DFT results

Ta4ZnGeC2 in P-6m2
functional: GGA-PBEsol
DOS within ~0.2 eV of EF: 0.412 states/eV per atom
Voigt–Reuss–Hill shear modulus: 107.8 GPa
Hill Young's modulus EH: 275.1 GPa
elastic stiffness coefficient c11: 332.4 GPa
elastic stiffness coefficient c12: 130.6 GPa
elastic stiffness coefficient c13: 158.5 GPa

ZnLaSi in P-6m2, No. 187, +2% biaxial strain in the (0001) plane
functional: GGA-PBEsol
DOS within ~0.2 eV of EF: 0.849 states/eV per atom
Fermi velocity averaged over the Fermi surface: 2.879 10⁵ m/s
strain energy per atom: 9.762 meV/atom
mean biaxial stress (tension positive): 3.532 GPa

NiB4 in R-3m, +1% biaxial strain in the (0001) plane
functional: SG4
DOS within ~0.2 eV of EF: 0.176 states/eV per atom
strain energy per atom: 1.798 meV/atom
mean biaxial stress (tension positive): 4.127 GPa

inverse Heusler GaCoTi2
functional: PBEsol+SOC
DOS within ~0.2 eV of EF: 0.904 states/eV per atom
largest atomic spin magnetic moment: 1.098 μB
largest orbital moment magnitude on any atom: 0.022 μB

SnMn in P6/mmm, No. 191
functional: optB88-vdW+SOC
DOS within ~0.2 eV of EF: 0.540 states/eV per atom
largest atomic spin magnetic moment: 2.344 μB
largest orbital moment magnitude on any atom: 0.028 μB

TaTiSi4 in Amm2, on the lattice of ZrTiSi4
functional: TM
DOS within ~0.2 eV of EF: 0.478 states/eV per atom

TiZrGe in I4/mmm, No. 139
functional: vdW-DF2
DOS within ~0.2 eV of EF: 0.989 states/eV per atom

ZnNiLa2 in R3m, No. 160
functional: AM05
DOS within ~0.2 eV of EF: 0.956 states/eV per atom
Fermi velocity averaged over the Fermi surface: 2.593 10⁵ m/s